Calculated properties

crystal; space group; method; remark; bulk modulus B0 [GPa]
Cd5Se4Te; I4/mmm; PET-MAD-S 1.6 (machine-learned potential); -; 59
MgYRhCu; F-43m; PET-OMat-S (machine-learned potential); -; 88
delafossite silver aluminum oxide; R-3m; DFT (PBEsol); doubtful: it relaxed to a cell whose proportions differ from the given one's by over 8%; 171
LuSc3Hf2C4; C2; DFT (PBEsol); -; 136
Na2MgZnAs2; P-4m2; PET-OMat-S (machine-learned potential); -; 40
Ba2ZnSi; R3m; HSE06 hybrid DFT; -; 21
Ba2MgAu; P4/mmm; HSE06 hybrid DFT; -; 21
Ta3WCN3; Pm; PET-OMAD-S (machine-learned potential); -; 328
YInP2O8; I-4m2; DFT-LDA; -; 164
Mg3ScGaO6; R3m; DFT (PBEsol); -; 147
MgY2Al; Fm-3m; DFT (PBEsol); -; 58
PdPtSi; F-43m; DFT (PBEsol); -; 208